HCl-adsorbed hydroxylated bixbyite In2O3 (111) surface, 3.4 bridging OH groups/nm², not dissociated, surface concentration 0.56E14 cm-2 / ωB97M-V//r2SCAN+rVV10 (remark: not checked against measurements; at best metastable, as a reacted form is lower in r2SCAN+rVV10) / adsorption energy (negative if bound): -0.25 eV
TiF4 on partially silylated alpha-cristobalite SiO2(101) with 2.4 OSiMe3 and 2.4 OH per nm², not dissociated, surface concentration 0.61E14 cm-2 / HSE06-D3//r2SCAN+rVV10 (remark: not checked against measurements; distant slab atoms move, so it may depend on the cell's size; one of several forms of this termination) / adsorption energy (negative if bound): -0.80 eV
MeNH2 adsorbed on Si(100)-(2×1), with one OH and one H on each dimer, and every OH on the same side of the row, not dissociated, surface concentration 0.85E14 cm-2 / RPBE-D3//r2SCAN+rVV10 (remark: not checked against measurements) / adsorption energy (negative if bound): -0.76 eV
SiH2(NEt2)2 adsorbed on fluorinated wurtzite ZnO(10-10), with 11.9 F per nm², not dissociated, surface concentration 0.50E14 cm-2 / rev-vdW-DF2//r2SCAN+rVV10 (remark: not checked against measurements; the surface is metastable, as it has a lower form; a bond of the surface opens) / adsorption energy (negative if bound): -1.45 eV